gaseous SiBr4, name: silicon tetrabromide by G0W0@ωB97X-D3(BJ)//ωB97X-D3(BJ) (remark: not checked against measurements) -> binding energy of occupied level 6 (counted from the highest, with levels of like energy grouped) 24.7 eV, binding energy of occupied level 7 (counted from the highest, with levels of like energy grouped) 25.8 eV